Calculated properties

Within rev-vdW-DF2, a (110)-oriented Ta5W4Ru surface (#123) (9.0 Å film) is found to have a mean density of states in a window of roughly ±0.2 eV centred on E_F of 0.798 states/eV per atom.

Within r²SCAN+rVV10, nitrogen incorporated on the oxygen sublattice (site 1 of 2) in MgMn2SnO6 (#146) (1 in 24) is found to have a M_tot per cell of 31 μB and a largest atomic spin magnetic moment of 4.048 μB.